{"formula": "InAgSr₃", "sg": "Cmcm, no. 63", "xc": "r²SCAN", "mean Bader basin volume (Sr) [Å³]": 27.7, "mean Bader basin volume (Ag) [Å³]": 45.2, "mean Bader basin volume (In) [Å³]": 54.1}
{"formula": "CoMn₂Ge", "sg": "P4/mmm, no. 123", "xc": "r²SCAN", "electrons per atom (filled shells, Mn 3d)": 5.7, "band centre from the Fermi level (filled shells, Mn 3d) [eV]": -2.92, "electrons per atom (filled shells, Co 3d)": 7.8, "band centre from the Fermi level (filled shells, Co 3d) [eV]": -2.70, "electrons per atom (filled shells, Ge 4s)": 1.5, "band centre from the Fermi level (filled shells, Ge 4s) [eV]": -9.87}
{"formula": "Mn₃OF₈", "sg": "Cc, no. 9", "xc": "r2SCAN+U", "bulk modulus [GPa]": 40}
{"formula": "VAlB4", "sg": "Immm", "xc": "r²SCAN", "net moment [μB/atom]": 0.0}